Calculated properties

Compound & System & Functional & Remark & Result \\
\hline
amorphous phase of In-Ga-Zn-O with 2:1:2 cation stoichiometry & O atom (bonded to 1 In, 1 Ga and 2 Zn at 1.88 to 2.22 Å), quenched sample no. 6, free of defects & HSE06 on r2SCAN geometries & such values missed their lab check; a learned potential made the glass & C_Q(¹⁷O) -1.07 MHz \\
amorphous phase of In-Ga-Zn-O with 2:3:1 cation stoichiometry & O atom (neighbours Ga at 1.80 Å (which has 4 O), In at 2.08 Å (5 O), In at 2.12 Å (6 O); 4.0 Å from the defect) at an O vacancy holding two H (charge 0; as two H on metals; the missing O was bonded to 1 In and 2 Ga; nearest metals In at 1.9 Å, Ga at 2.0 Å, Ga at 2.5 Å, Ga at 3.2 Å and Ga at 3.6 Å) & LAK on r2SCAN geometries & such values missed their lab check; a learned potential made the glass; includes a lasting rearrangement of the glass & C_Q(¹⁷O) 4.16 MHz; quadrupolar asymmetry 0.28 \\
amorphous Ga-Zn oxide (Ga:Zn = 5:1) & O atom (neighbours Ga at 1.91 Å (which has 4 O), Ga at 1.93 Å (4 O), Ga at 2.00 Å (4 O); 2.1 Å from the defect) at an O vacancy (charge +2; the missing O was bonded to 3 Ga; nearest metals Ga at 1.9 Å, Ga at 2.8 Å, Ga at 2.9 Å, Ga at 3.1 Å and Ga at 3.6 Å) & HSE06 on r2SCAN geometries & such values missed their lab check; a learned potential made the glass; includes a lasting rearrangement of the glass & C_Q(¹⁷O) 7.54 MHz; quadrupolar asymmetry 0.20 \\
amorphous In-Ga-Zn oxide (In:Ga:Zn = 2:1:3) & O atom (bonded to 1 In, 1 Ga and 1 Zn; 3.25 Å from the defect) at interstitial H (charge -1; as H on metal; nearest metals Zn at 1.6 Å, In at 1.9 Å, Zn at 2.4 Å, Zn at 2.5 Å and Ga at 2.9 Å) & LAK on r2SCAN geometries & such values missed their lab check; a learned potential made the glass; usually not the lowest form at this charge & C_Q(¹⁷O) 4.97 MHz \\
In-Ga-O in the amorphous phase (In:Ga at. ratio 2:1) & O atom (bonded to 3 In and 1 Ga; 3.65 Å from the defect) at an O vacancy (charge +2; the missing O was bonded to 4 In; nearest metals In at 2.3 Å, In at 2.4 Å, In at 2.5 Å, In at 2.8 Å and In at 3.0 Å) & DFT (r2SCAN) & such values missed their lab check; a learned potential made the glass & C_Q(¹⁷O) -2.13 MHz; quadrupolar asymmetry 0.20 \\
amorphous phase of In-Ga-Zn-O with 1:3:6 cation stoichiometry & O atom (bonded to 2 Ga and 1 Zn; 3.01 Å from the defect) at an O vacancy (charge +2; the missing O was bonded to 2 Ga and 1 Zn; nearest metals Ga at 2.0 Å, Zn at 2.5 Å, Zn at 3.1 Å, Ga at 3.2 Å and Zn at 3.4 Å) & LAK on r2SCAN geometries & such values missed their lab check; a learned potential made the glass; includes a lasting rearrangement of the glass & C_Q(¹⁷O) 4.07 MHz \\
Ga-Zn-O in the amorphous phase (Ga:Zn at. ratio 1:1) & O atom (bonded to 2 Ga and 1 Zn at 1.83 to 1.95 Å), quenched sample no. 5, free of defects & HSE06 on r2SCAN geometries & such values missed their lab check; a learned potential made the glass & C_Q(¹⁷O) 5.90 MHz \\
amorphous phase of In-Ga-Zn-O with 1:4:1 cation stoichiometry & O atom (bonded to 2 Ga and 1 Zn at 1.84 to 1.93 Å), quenched sample no. 4, free of defects & HSE06 on r2SCAN geometries & such values missed their lab check; a learned potential made the glass & C_Q(¹⁷O) 5.29 MHz \\